DFT results

monoclinic Hf3Mn2Si4 (#12); DFT (r2SCAN); maximum spin moment within an atomic sphere 2.47 μB
monoclinic Y2Ag3BiSe6 (#12); DFT (r2SCAN); hole effective mass along the b axis 0.20 m_0; hole effective mass at 2 degrees from the crystallographic c direction 0.24 m_0; effective mass of holes at 2° to the bc-plane normal 12 m_0
orthorhombic ScCuGa (#62); DFT (r2SCAN); nearest-neighbour Cu–Ga distance 2.42 Å; nearest-neighbour Sc–Cu distance 2.86 Å
orthorhombic Ba2ZnZrSe5 (#36); r²SCAN+rVV10; nearest-neighbour Zn–Se distance 2.37 Å; nearest-neighbour Zr–Se distance 2.61 Å; nearest-neighbour Ba–Se distance 3.16 Å